Relaxed structures from a DFT study of Ge on C's site at the 30° Shockley partial in C (Fd-3m)

They can include metastable forms and reference structures, such as a clean host or a free molecule. Learned potentials proposed many of the starting structures, and made any amorphous part.

The defect in the dipole's cell (C575Ge, charge -1, net moment 1 μB), relaxed in r2SCAN:
576
Lattice="13.4648 -12.3769 0.6472 12.7765 12.3769 -0.4994 0 0 10.0687" pbc="T T T"
C 7.852 5.914 -0.178
C 10.81 3.85 -0.055
C 16.615 4.383 -0.065
C 12.253 5.909 -0.054
C 16.605 5.915 -0.08
C 9.326 6.425 -0.114
C 18.05 6.435 -0.122
C 9.339 7.974 -0.102
C 9.399 1.782 -0.021
C 13.771 1.8 0.019
C 10.845 2.309 -0.014
C 15.206 2.32 0
C 15.176 3.86 -0.036
C 12.263 4.367 -0.042
C 13.707 6.422 -0.048
C 13.716 7.962 -0.036
C 10.813 8.487 -0.049
C 15.167 8.472 -0.043
C 10.854 10.035 -0.005
C 15.192 10.011 -0.009
C 12.331 10.549 0.026
C 8.114 -0.292 0.136
C 12.394 -0.262 0.09
C 9.505 0.237 0.08
C 13.825 0.256 0.073
C 8.139 -1.854 0.209
C 16.832 -1.791 0.181
C 18.361 -4.386 0.309
C 6.732 -3.94 0.316
C 6.732 -2.455 0.306
C 5.276 -4.427 0.378
C 19.818 -3.871 0.375
C 19.814 -2.327 0.356
C 21.324 -1.977 0.52
C 3.85 -1.859 0.468
C 3.886 -0.281 0.559
C 2.508 0.251 0.621
Ge 21.361 -0.175 0.676
C 2.63 1.816 0.74
C 25.89 -0.258 0.759
C 24.478 0.276 0.786
C 4.128 2.316 0.804
C 4.158 3.861 0.865
C 21.664 2.389 1.012
C 21.678 3.912 1.014
C 5.64 4.355 0.979
C 7.115 6.438 1.046
C 8.604 3.841 1.14
C 18.775 4.432 1.131
C 18.773 5.943 1.119
C 6.025 -0.436 1.203
C 7.181 1.744 1.157
C 20.179 1.954 1.18
C 8.636 2.294 1.189
C 17.358 2.348 1.228
C 12.998 3.854 1.229
C 17.34 3.886 1.188
C 10.068 4.363 1.179
C 14.444 4.371 1.221
C 10.059 5.909 1.166
C 14.433 5.909 1.209
C 11.523 6.424 1.198
C 15.88 6.424 1.191
C 11.535 7.969 1.212
C 15.885 7.956 1.197
C 12.999 8.48 1.231
C 14.562 -0.256 1.345
C 11.654 0.251 1.339
C 15.983 0.266 1.327
C 11.589 1.794 1.271
C 15.934 1.813 1.266
C 13.031 2.313 1.265
C 13.035 10.024 1.271
C 14.493 10.538 1.276
C 11.755 -10.533 1.38
C 13.21 -10.024 1.384
C 13.241 -8.481 1.43
C 14.701 -7.973 1.447
C 13.23 -3.859 1.446
C 13.194 -2.319 1.414
C 10.285 -1.815 1.422
C 14.634 -1.801 1.408
C 10.224 -0.272 1.365
C 18.797 -0.195 1.382
C 7.345 0.203 1.354
C 10.35 -7.956 1.474
C 10.351 -6.425 1.484
C 14.709 -6.43 1.468
C 11.798 -5.911 1.463
C 16.171 -5.922 1.499
C 11.785 -4.374 1.455
C 16.16 -4.375 1.491
C 8.883 -3.88 1.5
C 17.619 -3.857 1.531
C 8.858 -2.344 1.468
C 17.584 -2.308 1.489
C 19.036 -1.761 1.524
C 19.111 -6.458 1.621
C 7.451 -5.93 1.567
C 7.447 -4.413 1.561
C 6.007 -1.908 1.552
C 20.022 0.519 1.647
C 20.584 -4.379 1.686
C 4.553 -3.914 1.66
C 4.57 -2.391 1.673
C 22.077 -3.887 1.798
C 22.095 -2.345 1.832
C 4.738 0.213 1.794
C 23.602 -1.811 1.903
C 1.79 -0.27 1.86
C 0.377 0.26 1.894
C 23.75 -0.234 2.043
C 4.864 1.765 2.059
C 22.404 0.359 2.186
C 22.399 1.888 2.227
C 6.384 2.246 2.305
C 6.382 3.821 2.287
C 20.953 4.435 2.304
C 7.853 5.914 2.341
C 19.48 2.499 2.411
C 19.485 3.97 2.383
C 7.856 4.352 2.358
C 16.604 5.919 2.44
C 9.326 6.425 2.406
C 18.049 6.442 2.399
C 9.338 7.973 2.42
C 9.391 1.781 2.499
C 13.769 1.801 2.538
C 18.067 1.864 2.495
C 10.842 2.307 2.505
C 15.202 2.323 2.52
C 10.808 3.849 2.463
C 15.174 3.863 2.483
C 12.263 4.367 2.476
C 16.613 4.388 2.455
C 12.253 5.909 2.464
C 13.708 6.423 2.47
C 13.718 7.964 2.481
C 10.812 8.487 2.468
C 15.172 8.474 2.474
C 10.847 10.034 2.512
C 15.205 10.016 2.506
C 12.327 10.547 2.544
C 13.918 -10.548 2.628
C 12.397 -0.261 2.609
C 16.683 -0.244 2.623
C 9.466 0.239 2.611
C 13.825 0.257 2.593
C 18.053 0.283 2.587
C 11.056 -9.995 2.676
C 15.388 -10.034 2.654
C 11.075 -8.465 2.712
C 15.423 -8.492 2.706
C 12.522 -7.959 2.701
C 12.527 -6.423 2.717
C 13.979 -5.913 2.722
C 9.614 -4.384 2.747
C 13.966 -4.373 2.715
C 11.053 -3.863 2.715
C 15.417 -3.86 2.728
C 11.022 -2.325 2.683
C 15.378 -2.318 2.693
C 8.117 -1.834 2.731
C 12.456 -1.805 2.661
C 16.818 -1.792 2.704
C 8.023 -0.301 2.665
C 16.897 -7.989 2.756
C 8.18 -6.429 2.802
C 16.907 -6.437 2.776
C 9.625 -5.914 2.757
C 18.378 -5.927 2.843
C 18.374 -4.363 2.828
C 6.713 -3.895 2.838
C 6.699 -2.352 2.827
C 5.272 -4.414 2.898
C 19.85 -3.833 2.893
C 19.847 -2.256 2.873
C 3.885 -1.858 2.983
C 21.387 -1.767 3.084
C 3.992 -0.301 3.064
C 2.556 0.246 3.121
C 20.223 0.467 3.212
C 25.888 -0.261 3.285
C 21.58 -0.19 3.319
C 24.482 0.267 3.316
C 2.642 1.811 3.252
C 4.135 2.309 3.317
C 4.163 3.86 3.378
C 21.675 2.421 3.509
C 21.682 3.932 3.534
C 5.642 4.356 3.494
C 20.238 1.942 3.579
C 18.772 5.947 3.644
C 7.117 6.445 3.56
C 7.159 1.737 3.684
C 8.629 2.288 3.709
C 17.356 2.351 3.749
C 8.601 3.838 3.658
C 12.999 3.854 3.747
C 17.339 3.889 3.711
C 10.066 4.361 3.697
C 14.444 4.371 3.74
C 18.774 4.438 3.657
C 10.059 5.908 3.683
C 14.433 5.908 3.727
C 11.523 6.423 3.714
C 15.879 6.424 3.71
C 11.535 7.968 3.728
C 15.884 7.954 3.717
C 13 8.479 3.748
C 18.929 -0.196 3.801
C 11.657 0.251 3.85
C 11.591 1.794 3.788
C 15.932 1.814 3.79
C 13.031 2.313 3.783
C 13.036 10.022 3.785
C 14.497 10.537 3.79
C 11.758 -10.536 3.902
C 13.21 -10.023 3.904
C 13.24 -8.481 3.948
C 13.194 -2.319 3.933
C 10.286 -1.815 3.934
C 14.633 -1.801 3.929
C 10.231 -0.271 3.873
C 14.557 -0.256 3.875
C 7.27 0.201 3.939
C 15.974 0.266 3.857
C 14.701 -7.971 3.965
C 10.351 -7.948 3.991
C 10.353 -6.42 4.002
C 14.711 -6.428 3.985
C 11.799 -5.909 3.982
C 16.174 -5.917 4.017
C 11.785 -4.373 3.974
C 16.164 -4.369 4.008
C 8.884 -3.88 4.012
C 13.229 -3.859 3.964
C 17.629 -3.846 4.047
C 8.86 -2.344 3.98
C 17.598 -2.294 4.002
C 19.068 -1.739 4.027
C 19.115 -6.453 4.137
C 7.451 -5.928 4.078
C 7.447 -4.412 4.069
C 20.59 -4.364 4.2
C 4.549 -3.917 4.185
C 4.561 -2.399 4.211
C 5.982 -1.905 4.163
C 22.073 -3.868 4.305
C 22.103 -2.315 4.354
C 23.603 -1.815 4.425
C 1.802 -0.271 4.367
C 4.662 0.219 4.377
C 0.385 0.258 4.4
C 5.971 -0.433 4.526
C 23.711 -0.248 4.546
C 22.281 0.293 4.599
C 4.844 1.775 4.588
C 22.363 1.861 4.713
C 6.377 2.259 4.824
C 6.38 3.826 4.805
C 20.955 4.43 4.818
C 19.524 2.391 4.891
C 19.509 3.916 4.883
C 7.855 4.354 4.874
C 7.853 5.917 4.855
C 9.325 6.428 4.919
C 18.05 6.437 4.919
C 9.337 7.982 4.932
C 9.4 1.782 5.014
C 18.11 1.84 4.996
C 10.845 2.308 5.021
C 15.205 2.321 5.039
C 10.81 3.849 4.979
C 15.175 3.861 5.003
C 12.263 4.367 4.993
C 16.615 4.385 4.974
C 12.253 5.908 4.981
C 16.605 5.916 4.959
C 13.707 6.421 4.987
C 13.717 7.961 4.998
C 10.814 8.487 4.984
C 15.168 8.471 4.992
C 10.853 10.031 5.029
C 15.193 10.01 5.025
C 13.921 -10.549 5.141
C 12.392 -0.262 5.129
C 16.752 -0.241 5.115
C 9.505 0.237 5.115
C 13.822 0.256 5.114
C 18.187 0.298 5.065
C 13.77 1.8 5.058
C 12.33 10.545 5.058
C 11.041 -10.016 5.186
C 15.391 -10.036 5.168
C 11.066 -8.474 5.227
C 15.425 -8.492 5.221
C 12.519 -7.965 5.218
C 12.526 -6.425 5.235
C 13.98 -5.913 5.239
C 13.968 -4.372 5.232
C 11.051 -3.863 5.232
C 15.422 -3.856 5.244
C 11.019 -2.324 5.201
C 15.387 -2.313 5.208
C 8.139 -1.853 5.245
C 12.453 -1.805 5.18
C 16.838 -1.785 5.215
C 8.115 -0.292 5.171
C 16.899 -7.99 5.272
C 8.177 -6.428 5.32
C 16.909 -6.437 5.292
C 9.623 -5.914 5.275
C 9.612 -4.383 5.265
C 18.377 -4.36 5.343
C 6.732 -2.454 5.341
C 18.38 -5.925 5.358
C 5.276 -4.426 5.417
C 6.732 -3.939 5.353
C 19.852 -3.83 5.409
C 19.854 -2.254 5.392
C 3.851 -1.859 5.503
C 21.381 -1.775 5.607
C 3.89 -0.281 5.592
C 2.514 0.251 5.653
C 25.885 -0.263 5.787
C 21.526 -0.22 5.811
C 24.461 0.265 5.817
C 2.633 1.816 5.774
C 4.13 2.317 5.838
C 4.16 3.863 5.898
C 21.67 2.394 6.018
C 21.679 3.915 6.045
C 5.641 4.358 6.012
C 20.243 0.425 6.125
C 20.246 1.889 6.129
C 7.117 6.444 6.076
C 6.025 -0.436 6.238
C 7.181 1.744 6.191
C 8.636 2.294 6.223
C 8.604 3.84 6.173
C 17.35 3.875 6.223
C 10.068 4.362 6.212
C 18.787 4.407 6.166
C 10.06 5.907 6.197
C 14.434 5.909 6.244
C 18.779 5.93 6.157
C 11.524 6.423 6.231
C 15.881 6.423 6.227
C 11.536 7.967 6.244
C 15.886 7.956 6.233
C 11.59 1.794 6.307
C 15.95 1.809 6.301
C 13.032 2.313 6.301
C 17.38 2.336 6.261
C 12.999 3.854 6.265
C 14.445 4.371 6.258
C 13 8.478 6.264
C 13.037 10.021 6.303
C 14.496 10.537 6.308
C 11.75 -10.542 6.413
C 13.209 -10.028 6.417
C 13.197 -2.318 6.449
C 14.64 -1.8 6.443
C 10.224 -0.272 6.401
C 14.576 -0.257 6.382
C 18.947 -0.21 6.367
C 7.345 0.203 6.388
C 11.653 0.251 6.375
C 16.011 0.265 6.361
C 13.239 -8.484 6.463
C 10.348 -7.957 6.507
C 14.701 -7.974 6.481
C 10.351 -6.425 6.519
C 14.711 -6.429 6.501
C 11.798 -5.912 6.498
C 16.174 -5.918 6.533
C 11.785 -4.374 6.49
C 16.166 -4.369 6.524
C 8.883 -3.881 6.536
C 13.231 -3.859 6.48
C 8.858 -2.345 6.503
C 17.603 -2.296 6.519
C 10.284 -1.815 6.458
C 7.452 -5.933 6.604
C 7.446 -4.415 6.597
C 17.63 -3.847 6.563
C 6.007 -1.908 6.588
C 19.07 -1.748 6.553
C 19.115 -6.453 6.653
C 20.591 -4.366 6.716
C 4.554 -3.914 6.697
C 4.571 -2.391 6.709
C 22.075 -3.872 6.82
C 4.739 0.214 6.828
C 22.107 -2.322 6.87
C 23.61 -1.819 6.939
C 1.796 -0.271 6.887
C 0.387 0.257 6.917
C 23.729 -0.254 7.048
C 22.31 0.284 7.071
C 4.865 1.765 7.093
C 22.372 1.852 7.217
C 6.383 2.246 7.338
C 6.382 3.821 7.321
C 20.956 4.419 7.334
C 19.526 2.387 7.432
C 19.51 3.905 7.406
C 7.855 4.351 7.39
C 7.853 5.913 7.371
C 9.327 6.421 7.432
C 18.053 6.433 7.432
C 9.34 7.964 7.442
C 9.391 1.781 7.534
C 18.114 1.831 7.521
C 10.842 2.307 7.54
C 10.808 3.849 7.497
C 15.179 3.859 7.517
C 12.263 4.367 7.511
C 16.62 4.38 7.488
C 12.253 5.909 7.498
C 16.608 5.914 7.473
C 13.708 6.422 7.504
C 13.718 7.963 7.515
C 10.815 8.482 7.499
C 15.172 8.474 7.508
C 10.854 10.026 7.545
C 15.205 10.016 7.54
C 12.402 -0.262 7.642
C 16.754 -0.244 7.638
C 9.465 0.239 7.645
C 13.834 0.256 7.625
C 18.176 0.282 7.604
C 13.776 1.799 7.572
C 15.212 2.319 7.552
C 12.332 10.544 7.572
C 13.922 -10.549 7.658
C 11.044 -10.019 7.7
C 15.39 -10.035 7.686
C 11.066 -8.477 7.743
C 15.424 -8.492 7.739
C 12.519 -7.966 7.733
C 13.968 -4.372 7.748
C 11.053 -3.865 7.749
C 11.022 -2.325 7.717
C 15.388 -2.314 7.723
C 12.457 -1.805 7.695
C 16.837 -1.789 7.732
C 8.022 -0.301 7.699
C 16.897 -7.989 7.789
C 8.178 -6.439 7.835
C 12.525 -6.426 7.75
C 16.908 -6.437 7.809
C 9.624 -5.918 7.791
C 13.979 -5.914 7.755
C 9.614 -4.387 7.781
C 15.421 -3.858 7.76
C 8.116 -1.835 7.766
C 18.378 -5.927 7.875
C 5.274 -4.419 7.932
C 18.376 -4.363 7.859
C 6.713 -3.898 7.873
C 19.852 -3.835 7.926
C 6.699 -2.353 7.862
C 19.855 -2.258 7.909
C 3.885 -1.858 8.017
C 21.394 -1.782 8.117
C 3.992 -0.301 8.098
C 2.556 0.246 8.153
C 25.902 -0.263 8.291
C 21.58 -0.212 8.288
C 24.508 0.263 8.317
C 2.642 1.811 8.285
C 4.134 2.308 8.35
C 4.161 3.858 8.412
C 21.674 2.398 8.535
C 5.641 4.354 8.527
C 21.679 3.915 8.561
C 7.114 6.437 8.592
C 7.159 1.737 8.718
C 20.253 1.875 8.678
C 8.629 2.288 8.743
C 8.6 3.838 8.692
C 17.348 3.875 8.74
C 10.066 4.361 8.731
C 18.785 4.407 8.684
C 10.059 5.908 8.716
C 18.779 5.929 8.671
C 11.523 6.423 8.749
C 15.88 6.422 8.742
C 15.884 7.953 8.75
C 20.295 0.397 8.797
C 11.592 1.794 8.821
C 15.946 1.809 8.818
C 13.033 2.313 8.815
C 17.375 2.336 8.778
C 13 3.854 8.78
C 14.445 4.37 8.772
C 14.433 5.908 8.76
C 11.536 7.968 8.762
C 13 8.48 8.782
C 13.037 10.024 8.819
C 14.496 10.538 8.824
C 11.764 -10.54 8.925
C 13.213 -10.024 8.932
C 10.231 -0.271 8.907
C 14.573 -0.257 8.899
C 18.955 -0.217 8.893
C 11.658 0.251 8.882
C 16.003 0.264 8.878
C 13.24 -8.481 8.98
C 10.349 -7.956 9.024
C 14.701 -7.973 8.998
C 10.351 -6.425 9.035
C 14.71 -6.43 9.018
C 11.798 -5.911 9.015
C 16.172 -5.921 9.05
C 11.785 -4.375 9.007
C 16.163 -4.373 9.04
C 8.883 -3.883 9.046
C 13.231 -3.859 8.997
C 8.86 -2.345 9.014
C 13.197 -2.318 8.965
C 17.597 -2.303 9.035
C 10.286 -1.816 8.968
C 14.638 -1.801 8.959
C 7.269 0.201 8.973
C 7.452 -5.937 9.11
C 7.447 -4.417 9.102
C 17.624 -3.855 9.079
C 19.06 -1.766 9.071
C 19.112 -6.459 9.17
C 20.583 -4.38 9.231
C 4.55 -3.918 9.217
C 4.561 -2.399 9.244
C 5.982 -1.905 9.198
C 22.08 -3.898 9.321
C 22.099 -2.372 9.368
C 1.8 -0.271 9.4
C 4.659 0.219 9.412
C 0.385 0.26 9.43
C 22.472 0.341 9.435
C 23.614 -1.822 9.455
C 23.791 -0.248 9.541
C 5.97 -0.433 9.561
C 4.843 1.774 9.622
C 22.408 1.866 9.708
C 6.378 3.825 9.84
C 6.376 2.258 9.859
C 19.504 3.914 9.929
C 7.854 4.353 9.909
C 20.954 4.419 9.853
C 18.099 1.837 10.039
C 19.51 2.391 9.965
C 18.162 0.291 10.126
C 13.921 -10.549 10.174
C 11.058 -10 10.216
C 15.39 -10.037 10.202
C 11.019 -2.325 10.234
C 15.385 -2.315 10.241
C 12.454 -1.805 10.212
C 16.741 -0.244 10.154
C 11.073 -8.469 10.26
C 15.423 -8.494 10.255
C 12.522 -7.961 10.251
C 16.895 -7.994 10.306
C 12.527 -6.424 10.268
C 16.904 -6.445 10.326
C 9.623 -5.917 10.308
C 13.98 -5.913 10.272
C 9.611 -4.385 10.298
C 13.967 -4.372 10.265
C 11.051 -3.864 10.266
C 15.42 -3.859 10.278
C 8.177 -6.434 10.353
C 18.369 -5.939 10.393
